According to DD-RSH-CAM, the point defect Ir_Ti in tetragonal TiBaO₃ (space group P4mm) (remark: the perfect host is probably unstable at 0 K; a charge may not be stable) has an emission linewidth at 300 K for electron capture by the 0 charge state of 0.69 eV.